Calculated properties

[B3LYP-D4/C-PCM] fourth transition state in the aqueous cleavage of the Si-O bond of Si(OH)2F-OH by water, 3 further explicit waters, in pure water, associative path; at this point: Si-O breaks: r(Si–O_leaving) = 2.291 Å, magnitude of the imaginary vibrational frequency = 135 cm⁻¹
[B3LYP-D4/C-PCM] the second transition state in the aqueous cleavage of the Si-O bond of Si(OH)3-OSi(NH2)3 (a cluster model of silicon oxynitride) by water, 3 further explicit waters, in pure water, associative path; at this point: 2 H transfers: r(Si–O_leaving) = 1.674 Å, magnitude of the imaginary vibrational frequency = 519 cm⁻¹
[ωB97X-D3(BJ)] intermediate of the gas-phase silylation Ir(hfac)(CO)2 + Si2H6 → Ir(SiH3)(CO)2 + SiH3OC(CF3)(CHC(CF3)(O)), singlet, whose only reacting bonds are the old Ir-O and the new Ir-Si; hfac: hexafluoroacetylacetonate: Si-O bond distance (bond that forms during the reaction) = 3.06 Å, Si-O Mayer bond order (bond formed by the reaction) = 0.00
[ωB97X-V] an intermediate of the gas-phase ligand exchange MoO2(acac)2 + SiH3N(CH3)2 → MoO2(N(CH3)2)(acac) + SiH3OC(CH3)(CHC(CH3)(O)), singlet, with both the old and the new bonds; acac: acetylacetonate: Si-O bond distance (bond that forms during the reaction) = 1.86 Å, Si-O Mayer bond order (bond formed by the reaction) = 0.76
[B3LYP-D4/C-PCM] the second transition state in the aqueous cleavage of the Si-O bond of Si(OH)3-OB(OH)3⁻ (a cluster model of borosilicate glass) by OH⁻ with N(CH3)4⁺, 3 further explicit waters, etchant at 1 mol/L, its parts already together, associative path; at this point: Si-O breaks and H transfer: r(Si–O_leaving) = 1.901 Å, magnitude of the imaginary vibrational frequency = 610 cm⁻¹
[ωB97X-D3(BJ)] transition state of the gas-phase silylation Ni(dmap)2 + Si2H6 → Ni(SiH3)(dmap) + SiH3OCH(CH2N(CH3)2)(CH3), singlet path; dmap: 1-dimethylamino-2-propoxide (remark: spin-contaminated): Si···O separation in the nascent bond = 1.89 Å, Mayer bond order of the developing silicon–oxygen bond = 0.55
[B3LYP-D4/C-PCM] the second intermediate in the aqueous cleavage of the Si-O bond of Si(OH)F2-OSiH3 (a cluster model of SiO2) by HF, no further explicit waters, etchant at 1 mol/L, associative path; at this point: adduct: r(Si–O_leaving) = 1.961 Å
[B3LYP-D4/C-PCM] first reaction intermediate in the H3O⁺-assisted hydrolytic scission of the Si–O linkage of Si(OSiH3)F2–OSiH3 (modelling SiO2) in water, 4 further explicit waters, etchant at 1 mol/L, associative path; at this point: adduct: r(Si–O_leaving) = 1.669 Å
[ωB97X-D3(BJ)] bimolecular gas-phase exchange SiH3OCH3 + AlH3 → SiH4 + AlH2(CH3O): internuclear separation of the reacting Si–O bond in the first reactant = 1.65 Å, BO_Mayer(Si–O) of the reacting bond in reactant 1 = 1.13, Hirshfeld charge of Si in the first reactant = 0.38 e, R_Al–H (reacting bond in reactant 2) = 1.59 Å, Mayer bond order of the reacting Al-H bond in the second reactant = 0.95, Hirshfeld charge at the Al center of the second reactant = 0.49 e
[ωB97X-D3(BJ)] the transition state of the gas-phase protolysis SiI2(OCH3)2 + HI → SiI3OCH3 + CH3OH, singlet path: length of the Si-O bond being cleaved = 1.77 Å, breaking-bond Si-O MBO = 0.85, length of the H-I bond being cleaved = 2.11 Å, breaking-bond H-I MBO = 0.35, Si···I separation in the nascent bond = 3.05 Å, Mayer bond order of the developing silicon–iodine bond = 0.44
[B3LYP-D4/C-PCM] second transition state in the aqueous cleavage of the Si-O bond of Si(OH)2-O in the ring Si(OH)2O(SiH2O)4 (a cluster model of SiO2) by F⁻ with NH4⁺, 3 further explicit waters, etchant at 1 mol/L, its parts already together, associative path; at this point: Si-O breaks: r(Si–O_leaving) = 2.349 Å, magnitude of the imaginary vibrational frequency = 184 cm⁻¹
[B3LYP-D4/C-PCM] intermediate in the aqueous cleavage of the Si-O bond of Si(OH)3-OC2H5 (a cluster model of deposited SiO2) by H3PO4, 3 further explicit waters, etchant at 1 mol/L, associative path; at this point: adduct: r(Si–O_leaving) = 1.984 Å